Calculations on a film of AlF3(10-14) (R-3c) on Rh(111) (Fm-3m) with r2SCAN+rVV10 (remark: this method missed its lab check) yield a film-normal component of the film material's bulk static dielectric tensor of 4.94 and a bulk-crystal electronic permittivity of the film material in the film's out-of-plane direction of 1.98. With r2SCAN+rVV10 with HSE06 band edges, we obtain for the MoSi2(001) (I4/mmm)/GdScO3(001) (Pnma) contact (remark: this method failed a lab check: a barrier's change between two metals on one substrate; 4f levels left out) an electron barrier height of 2.41 eV and a hole barrier height of 3.87 eV. With r2SCAN+rVV10 with HSE06 band edges, we obtain for the PtCoO2(0001) (R-3m)/BaAgSb(0001) (P63/mmc) contact (remark: this method failed a lab check: a barrier's change between two metals on one substrate) an electron barrier height of 0.89 eV and a hole barrier height of -0.53 eV. Calculations on Sn/GaN(0001) with r2SCAN with HSE06 band edges (remark: this method failed its lab check) yield an electron barrier height of 0.81 eV and a hole barrier height of 2.34 eV. With r²SCAN, we obtain for Al on diamond(111) an interfacial energy per unit area (γ_int) of 2.75 J/m². Calculations on CaTi/amorphous HfO2 with r2SCAN with HSE06 band edges (remark: a learned potential made the glass; doubtful) yield a hole barrier height of 4.592 eV. With HSE06+SOC, we obtain for an AlP0.375As0.625/Ga0.0625Al0.9375P heterostructure on a (001) GaAs substrate a conduction band lineup (Ga0.0625Al0.9375P measured from AlP0.375As0.625) of -0.240 eV, a valence band lineup (AlP0.375As0.625 measured from Ga0.0625Al0.9375P) of 0.176 eV, a calculated Eg(AlAs0.625P0.375) of 1.935 eV and a calculated Eg(Al0.9375Ga0.0625P) of 1.870 eV. Calculations on the Fe3Al(110) (Fm-3m)/MgGeAs2(110) (I-42d) contact with r2SCAN+rVV10 with HSE06 band edges (remark: this method failed a lab check: a barrier's change between two metals on one substrate) yield an electron barrier height of 0.52 eV and a hole barrier height of 1.00 eV.